Calculated properties

Na₃TaSSe₃ (#160) / DFT (PBEsol) / ΔE_f: -0.9 eV/atom
Sc₄SbGaN₂ (#187) / PET-OMat-S (machine-learned potential) / ΔE_f: -1.3 eV/atom
Ti3Ir2NiZnAl2 (Amm2) / MACE-MPA-0 (machine-learned potential) / ΔE_f: -0.7 eV/atom
BeAg₂SiTe₄ (#82) / DFT (r2SCAN) / ΔE_f: -0.2 eV/atom
LaScTe (P4/nmm) / SOGGA / ΔE_f: -1.0 eV/atom
WTiSiC3 (P3m1) / RPA@PBEsol (remark: doubtful: it includes the strain energy of another functional's geometry) / ΔE_f: 0.2 eV/atom
La₂YF₃Br₆ (#12) / r2SCAN+D3(BJ) / ΔE_f: -3.1 eV/atom
HfAs₂O₆F₂ (#164) / rVV10 / ΔE_f: -2.1 eV/atom
TaFeRh₂ (#123) / DFT (PBEsol) / ΔE_f: -0.4 eV/atom
LaTiN₂ (#123) / RPA@r2SCAN / ΔE_f: -1.3 eV/atom
CdAu₂Al (#123) / DFT (r2SCAN) / ΔE_f: -0.3 eV/atom
Ag2In2SSe3 (C2) / hybrid DFT (HSE06) / ΔE_f: -0.6 eV/atom
Cs4SiGeS6 (Cm) / DFT (PBEsol) / ΔE_f: -1.1 eV/atom
ZnHfS₂O (#9) / DFT (r2SCAN) / ΔE_f: -1.8 eV/atom
Sc2TiGaC (P4/mmm) / rVV10 (remark: doubtful: it includes the strain energy of another functional's geometry) / ΔE_f: -0.6 eV/atom
KNaCdSe2 (I-4m2) / DFT (PBEsol) / ΔE_f: -0.9 eV/atom
FeRu₃Al₄ (#123) / SCAN (remark: doubtful: it includes the strain energy of another functional's geometry) / ΔE_f: -0.7 eV/atom
Ag₃Sc₂Au₂Zn (#115) / BLYP (remark: doubtful: it includes the strain energy of another functional's geometry) / ΔE_f: -0.4 eV/atom
Tl₂SeSO₅ (#1) / DFT (r2SCAN) / ΔE_f: -1.0 eV/atom
Zn₂Hg₂SSeTe₂ (#42) / AM05 / ΔE_f: -0.3 eV/atom
Ta₁₀SiGe (#12) / hybrid DFT (HSE06) / ΔE_f: -0.2 eV/atom
VWIrPt (#47) / MS0 / ΔE_f: -0.5 eV/atom
BaRaPb₂F₈ (#123) / PET-MAD-S 1.6 (machine-learned potential) / ΔE_f: -3.4 eV/atom
Sc₅FeSe₆ (#162) / PET-OMat-S (machine-learned potential) (remark: not the ground state) / ΔE_f: -1.4 eV/atom
YZrBi (#139) / WC / ΔE_f: -0.6 eV/atom
SrYAgSSe₂ (#63) / DFT (PBEsol) / ΔE_f: -1.6 eV/atom
NaTaF₆ (#225) / DFT (r2SCAN) / ΔE_f: -3.5 eV/atom
Fe₅Ir (#12) / DFT (PBEsol) / ΔE_f: 0.0 eV/atom
InB3P2Sb2 (P-4m2) / PET-MAD-S 1.6 (machine-learned potential) / ΔE_f: 0.1 eV/atom
Ta2W2CN3 (P3m1) / hybrid DFT (HSE06) (remark: doubtful: it includes the strain energy of another functional's geometry) / ΔE_f: -0.6 eV/atom
TaTi3Si2Ge2 (Pm) / rMS-RPBEl (remark: doubtful: it includes the strain energy of another functional's geometry) / ΔE_f: -0.6 eV/atom
BaGe2Si2 (P-3m1) / DFT (r2SCAN) / ΔE_f: -0.2 eV/atom